Simulation summary

At the RPBE//rev-vdW-DF2 level, the reaction Pt(MeCp)(CH3)3* → Pt(MeCp)(CH2)(CH3)2* + H* on Si-terminated PtSi(011) (axes b < a < c) (remark: this method puts whole depositions too far uphill) shows a reaction energy with each species adsorbed separately of -0.95 eV.

According to PBE0-D3(BJ)//ωB97X-D3(BJ), gaseous RhBr⁺ (quartet, cation of: rhodium monobromide) (remark: the doublet is spin-contaminated, so the true gap may differ much) has an electronic energy of the doublet relative to the quartet of 0.35 eV.

According to RPBE//rev-vdW-DF2, SiH₂N(CH₃)₂ on the Si-terminated C49-TiSi₂(021) surface (a < c < b) (remark: the same calculation in rev-vdW-DF2 missed its lab check) has a formation energy ΔEf with respect to gaseous CH₄, NH₃, SiH₄ and H₂ of 2.07 eV.

According to rev-vdW-DF2, Al(N(CH₃)₂)(Me-amd)* → Al(N(CH₃)₂)* + Me-amd* on the Al/Rh-terminated RhAl(110) surface (Me-amd: N,N'-dimethylacetamidinate) has a stretched Al-N bond length in the TS geometry (bond breaking) of 2.60 Å, a magnitude of the imaginary vibrational wavenumber at the saddle point, slab kept rigid of 151 cm^-1, a Bader charge on the adsorbate in the transition state (net) of 0.31 e and a ΔE_ZPE‡ for the forward reaction of -0.02 eV.

According to transition-state theory with Eckart tunneling on PBE0-D3(BJ)//ωB97X-D3(BJ), the gas-phase reaction Mo(CO)5 + Si(NH2)(OSiH3)3 → MoH(NHSi(OSiH3)3)(CO)5 (second reactant: a molecular model of an amino group on oxide; surface modeled: silicon oxynitride) (remark: not checked against measurements; the pair has a much lower bound form, so the molecule may stay on the site instead) has a log10 k at 100 °C (high-pressure limit, k in cm³ molecule⁻¹ s⁻¹) of -27.6, a log10 k at 200 °C (high-pressure limit, k in cm³ molecule⁻¹ s⁻¹) of -25.3, a log10 k at 300 °C (high-pressure limit, k in cm³ molecule⁻¹ s⁻¹) of -23.7 and a log10 k at 400 °C (high-pressure limit, k in cm³ molecule⁻¹ s⁻¹) of -22.6.

According to PBEsol ΔSCF on r2SCAN+rVV10 geometries, a C atom (in C5H5Co; bonded to H, 2 C and Co; one of 5 alike) of the adsorbed product of the step Co(C5H5)(CO)* → Co(C5H5)* + CO* (earlier: CoCp(CO)2 dissociates at its bond to CO) on bare Ru(0001) (coverage 0.99 per nm²) (remark: its lab check passed, but had no case like this; not fully relaxed in its magnetic state; may be in another magnetic state; the product may have lower forms) has a C 1s core-level binding energy (CLBE, Fermi-level reference, aligned to one measured peak) of 284.13 eV.

According to DD-PBE0 on HSE06 geometries, an oxygen divacancy (V_O–V_O) in HfSiO₄ (#141) (charge -1, spin 1/2, about C1 symmetry, nucleus: Hf with 6 O at 2.13 to 2.58 Å, with the most spin) (remark: hardly checked against measurements for such a metal; this charge is never the stable one; the orbital term is left out, and may be large; the isotropic part lacks core polarization) has an A_iso(¹⁷⁷Hf) of -33.0 MHz and an axial part (A∥ − A_iso)/2 of the ¹⁷⁷Hf hyperfine tensor of -7.71 MHz.

At the RPBE//r2SCAN+rVV10 level, the etch step (*Si)SiF3 + HF(g) + NH3(g) → *SiH + NH3(g) + SiF4(g) (HF breaking the last Si-Si back bond, with NH3 as the proton's relay; once the site has reacted with 2 HF) on Si(111) covered by 1 ML H (one per top Si atom) (surface area of 1.15 nm² per cell) (remark: not checked against measurements) shows a combined adsorption energy of the two reactant molecules before reaction (negative = exothermic) of -0.45 eV, an overall reaction energy, separated reactants to separated products of -1.99 eV, a reaction energy from the separated reactants to the adsorbed products, before desorption of -1.68 eV and an E_des,total (both gaseous products) of -0.31 eV.